H-passivated Si(110) (one H per top-layer Si) after substitution of F for H at 9.6 nm⁻², recoil ejection of F from the surface, F atom 0.05 Å below the topmost atom, with 1 F-Si bond to the surface, recoil along the outward surface normal, 1.25 nm² cell, 0 K | r2SCAN+rVV10 on r2SCAN geometries (remark: the same calculation in r2SCAN missed its lab check on differences between elements' cohesive energies) | frozen-geometry removal energy E_rem of neutral F: 5.69 eV
amorphous HfO2 with 6.7 OH per nm², then modified (OH replaced by Br: 3.3 per nm²), recoil ejection of Br from the surface, kick along the outward normal to the Br atom, which has 2 Br-Hf bonds to the surface and lies 2.00 Å below the highest atom, 1.19 nm² cell at 0 K | PBEsol on r2SCAN geometries (remark: not checked against measurements; a learned potential made the glass) | frozen-geometry removal energy E_rem of neutral Br: 5.27 eV